Q: What does DFT (r2SCAN) give for Sr12GdBi11Cu12S36 (space group Pm)?
A: The shear modulus of elasticity is 28 GPa and the elastic modulus is 72 GPa.

Task: estimate the r2SCAN+rVV10 result for CuIn3Se5 (space group Pm).
Answer: shear modulus of elasticity 19 GPa and elastic modulus 49 GPa